Computed values

optPBE-vdW predicts that C₆H₅BrN₂ in P1̄, No. 2 (under 4 GPa pressure) has a computed Eg of 1.75 eV.

DFT (LDA) predicts that CrFe3Te4 in P-43m has a computed Eg of 0.00 eV.

HSE12 predicts that Ge₇SiC₄ in P3m1, No. 156 has a computed Eg of 0.00 eV.

evGW@r2SCAN gives alpha-lead difluoride in Pnma, No. 62 a computed Eg of 7.06 eV. In experiments on PbF2 (CaF2 type, Fm-3m), the band gap is 5.0 eV (approximate).

r2SCAN+D3(BJ) predicts that Y₂SSe₂ in R3m, No. 160 (constrained to the Bi₂SSe₂ lattice) has a computed Eg of 2.48 eV.

MS-PBEl gives Sn₅SiC₄ in R3m, No. 160 a computed Eg of 0.00 eV.

HSE06+D3(BJ) gives AsFCl₂ in Cm, No. 8 (under 4 GPa pressure) a computed Eg of 3.89 eV.

PBEsol+D3(BJ) predicts that AgIn₄AlSe₈ in P4̄2m, No. 111 has a computed Eg of 0.36 eV.

N12-SX predicts that Mg4CuGa in I422 has a computed Eg of 0.00 eV.

hybrid DFT (HSE06) predicts that K₂CdGeSe₃S in Cmm2, No. 35 has a computed Eg of 2.95 eV.

HSEsol gives Hg₂SeS in P4̄m2, No. 115 a computed Eg of 0.00 eV.

hybrid DFT (HSE06) predicts that K₃TeO₃F₃ in R3, No. 146 (-3% biaxial strain parallel to (0001)) has a computed Eg of 4.78 eV.

DFT (LDA) gives Hg₆S₃SeTe₂ in Cm, No. 8 a computed Eg of 0.00 eV.

DFT (r2SCAN) predicts that dithallium telluride in P3̄m1, No. 164 (+1.5% biaxial strain parallel to (0001)) has a computed Eg of 0.40 eV.

r2SCANh+SOC gives Pb₄Sn₂S₃Se₃ in Cm, No. 8 (-1.5% (100) biaxial strain, out-of-plane dimension fixed) a computed Eg of 0.39 eV.

hybrid DFT (HSE06) predicts that RhSn2 in Cmce (-1% uniaxial strain along [100]) has a computed Eg of 0.00 eV. When unstrained RhSn2 (C16, I4/mcm) is measured, the band gap is 0 eV (a metal, no gap).

DFT (LDA) gives Ag₇In in Fmmm, No. 69 a computed Eg of 0.00 eV.

PBE0 gives MgZn₄S₄Se in Imm2, No. 44 a computed Eg of 3.89 eV.

DFT-PBEsol predicts that K₂AuCuSe₂ in C2/m, No. 12 (+1.5% (010) biaxial strain, out-of-plane dimension fixed) has a computed Eg of 1.29 eV.

DFT (LDA) predicts that Ga₄TiO₈ in C2/m, No. 12 (+4.5% shear, axes [001] and [010]) has a computed Eg of 2.45 eV.

DFT (r2SCAN) predicts that In4N3P in Pm has a computed Eg of 0.00 eV.

DFT (LDA) predicts that RbTaBr₆ in R3̄m, No. 166 (constrained to the RbTaCl₆ lattice) has a computed Eg of 1.41 eV.

rev-vdW-DF2 gives WV₂S₂Se₄ in Cm, No. 8 (constrained to the WMo₂S₂Se₄ lattice) a computed Eg of 0.00 eV.

HSE06+D3 predicts that C₆H₁₆O₁₄ in P1̄, No. 2 has a computed Eg of 6.86 eV.